compound	functional	remark	share of Zn atoms that are 3-coordinate [%]	share of Zn atoms that are 4-coordinate [%]	share of Zn atoms that are 5-coordinate [%]
a-In-Ga-Zn-O with an In:Ga:Zn atomic ratio of 1:4:1	DFT (r2SCAN)	a learned potential made the glass	1	67	32